At the HSE06-D3(BJ)//r2SCAN+rVV10 level, the reaction O-H* + SiHCl3 → O-SiCl3* + H2 (first ligand exchange) on low-cristobalite SiO2(101) carrying 4.9 single (Q³) SiOH groups per 100 Å² (1.63 nm² surface cell) (remark: not checked against measurements) shows an adsorption energy E_ads of the reactant (negative = exothermic) of -0.54 eV, a reaction energy after byproduct desorption, relative to the separated reactants of -1.25 eV, an energy change on going from infinitely separated reactants to surface-bound products, before any desorb of -1.32 eV and a ΔE_des (gaseous product) of 0.07 eV.
At the rev-vdW-DF2//r2SCAN+rVV10 level, the etch step H2O2(g) → H2O (near the surface, with no covalent bond to it) + O (on its neighbour Si and a further Si), with the surface's Si-Si parted (the first reaction of H2O2 near the Si-Si back bond of (*Si)2(*SiH)SiH) on H-terminated Si(100)-(2×1), one H per dimer atom (surface unit cell of 1.18 nm²) (remark: not checked against measurements) shows an E_ads before reaction (negative = bound) of -0.27 eV and a reaction energy referenced to the separated reactants of -4.67 eV.
According to rev-vdW-DF2//r2SCAN+rVV10, the etch step (*Ge)2(*SiH)GeH + CH3(g) → (*Ge)2(*SiH)Ge• + CH4(g) (CH3• taking H) on Si0.5Ge0.5(100)-(2×1), with one H on each dimer atom (1.22 nm² cell) (remark: not checked against measurements; one random arrangement of the alloy) has an E_ads before reaction (negative = bound) of -0.10 eV, a reaction energy ΔE = E(separated products) − E(separated reactants) of -1.69 eV, an E(adsorbed products) − E(separated reactants) of -1.82 eV and an E_des(product) of 0.13 eV.